First-principles data

According to PBEsol molecular dynamics, one impact of a neutral 25 eV Ar atom on Si(100)-(2×1), with one H on each dimer atom, after adding 2.5 HCl per nm² (normal incidence, impact line 0.89 Å from a H atom 0.8 Å below the top and 0.40 Å from a Si atom 2.1 Å below the top, slab at 0 K) (remark: not checked against measurements; one trajectory, not a mean) has a N_broken, slab bonds still broken between remaining atoms after relaxing of 4 and a number of bonds formed anew between the slab's remaining atoms, relaxed structure of 8.